DFT results

Within r²SCAN+rVV10, rhombohedral La3 Sr3 Te8 Y1 (R-3m) is found to have an average Bader volume per Sr atom of 20.3 Å³, an average Bader volume per La atom of 24.4 Å³, an average Bader volume per Y atom of 17.1 Å³ and an average Bader volume per Te atom of 49.5 Å³.
Within DFT-r2SCAN, orthorhombic Cu1 Ni5 (Amm2) is found to have a V/N of 11 A^3/atom.
Within DFT-r2SCAN, orthorhombic Mg2 O1 S1 (Pmmn) is found to have an average electron effective mass of 0.47 m₀.
hexagonal Al3 Rh1 Y2 (P63/mmc) was studied in DFT-r2SCAN, where its PDOS(E_F) of yttrium 4d orbitals per eV per atom of Y equals 0.82, its PDOS(E_F) of rhodium 4d orbitals per eV per atom of Rh equals 0.50 and its PDOS(E_F) of aluminum 3p orbitals per eV per atom of Al equals 0.22.
Within DFT-r2SCAN, tetragonal Ni1 Pt8 (I4/mmm) is found to have an average Bader volume per Ni atom of 9.8 Å³ and an average Bader volume per Pt atom of 15.6 Å³.
Within DFT-r2SCAN, orthorhombic Mo5 Ti1 (Cmmm) is found to have a formation energy from the elements of -0.1 eV per atom.
Within DFT-r2SCAN, triclinic F1 O4 Rh1 S1 (P-1) is found to have a r²SCAN energy gap without spin-orbit interaction of 1.59 eV.
orthorhombic Cs1 Gd1 Mg1 Te3 (Cmcm) was studied in r²SCAN+rVV10, where its V/N equals 38 A^3/atom.
orthorhombic Cu3 Se2 Te2 V1 (Cmm2) was studied in DFT-HSE06, where its calculated E_gap equals 1.2 eV.
Within r²SCAN+rVV10, Cs3Li2PuCl9 (P-3m1) is found to have a modulus of the Pu atomic spin moment with SO coupling of 3.66 μB and a total spin moment M_spin with spin–orbit coupling (SOC) of 3.84 μB per formula unit.
monoclinic Br4 Ho1 Rb1 (C2/c) was studied in r²SCAN+rVV10, where its electric field gradient (EFG) V_zz at rubidium nuclei equals 3.49 ×10²¹ V/m², its EFG asymmetry parameter η at the Rb site equals 0.81, its Rb quadrupolar coupling constant C_Q (absolute value) equals 11.3 MHz and its highest Rb NQR frequency equals 6.23 MHz.
Within r²SCAN with spin–orbit coupling, hexagonal As2 Ca1 In2 (P63/mmc) is found to have a spin-splitting energy ΔE (VB) of 0.00 meV, a k-linear spin-splitting coefficient of the valence band of 0.00 eV Å, a conduction-band spin splitting Δ_c of 0.00 meV and a coefficient α of the linear-in-k spin splitting in the conduction band of 0.00 eV Å.
Within DFT-r2SCAN, orthorhombic Al1 B3 Nb1 (Cmcm) is found to have a bulk elastic modulus of 231 GPa.
Within DFT-r2SCAN, cubic Ba2 Ir1 Nd1 O6 (Fm-3m) is found to have a B/G of 2.34, a longitudinal sound velocity v_L of 5.48 km/s, a sound velocity v_T (shear mode) of 2.86 km/s, an average acoustic velocity of 3.20 km/s, a T_D of 383 K and a minimum lattice contribution to the thermal conductivity of 1.0 W/mK.
TlAgS3 (Pnma) was studied in r²SCAN+rVV10, where its formation energy relative to the convex hull equals 66 meV/atom, its E_coh per atom equals 3.07 eV per atom, its ρ equals 5.71 g cm⁻³ and its heat of formation with spin-orbit effects included equals -0.093 eV per atom.
cubic H6 Ir1 Li1 Mg1 (P-43m) was studied in DFT-r2SCAN, where its average electron effective mass equals 0.52 m₀.